Calculated properties

HSE06 on r2SCAN geometries run on InGaZnO4 in the amorphous phase, O atom (bonded to 1 Ga and 3 Zn; 3.43 Å from the defect) at an O vacancy holding one H (charge -1; as H on metal; the missing O was bonded to 3 In and 1 Ga; nearest metals Ga at 1.5 Å, Zn at 1.9 Å, Ga at 2.2 Å, Zn at 3.2 Å and Ga at 3.3 Å) (remark: such values missed their lab check; a learned potential made the glass; metals trap two of the electrons, and in HSE06 such forms are almost never as stable as charge +1) finished: ¹⁷O C_Q = -2.51 MHz